Calculations on AlSiCN (space group P3m1) (-2.4% uniaxial strain along [11-20], other dimensions held) with DFT-HSE06 yield a computed smallest valence-to-conduction band gap at the same k-point of 5.438 eV. Calculations on Sr4N2Se (space group Cmcm) (using the Ca4N2Se cell parameters) with DFT-HSE06 yield a computed smallest valence-to-conduction band gap at the same k-point of 1.550 eV. Calculations on In2Ga2BN5 (space group R3m) with rev-vdW-DF2 yield a computed smallest valence-to-conduction band gap at the same k-point of 0.424 eV. Calculations on Au2HgGeS2Te2 (space group Fmm2) with DFT-HSE06 yield a computed smallest valence-to-conduction band gap at the same k-point of 0.357 eV.